First-principles data

1. monoclinic zirconia, Os substituting for Zr, charge -1, spin 1/2, about C1 symmetry, nucleus: Zr with 7 O at 2.06 to 2.26 Å, 3.19 Å from the atom with the most spin: DD-PBE0 on HSE06 geometries (remark: hardly checked against measurements for such a metal; the isotropic part lacks core polarization) anisotropic component (A∥ − A_iso)/2 of the ⁹¹Zr hyperfine tensor -0.62 MHz
2. HZO in Pc, No. 7, Ga substituting for Hf neighboring Si substituting for Hf, polar orthorhombic phase, Hf and Zr in alternate (001) planes, charge 0, spin 1/2, about C1 symmetry, nucleus: Zr with 7 O at 2.04 to 2.33 Å, 3.45 Å from the atom with the most spin: r²SCAN on HSE06 geometries (remark: a lower, rearranged state exists; the isotropic part lacks core polarization; in a test radical the isotropic part was over 25% off the all-electron value) anisotropic component (A∥ − A_iso)/2 of the ⁹¹Zr hyperfine tensor 0.20 MHz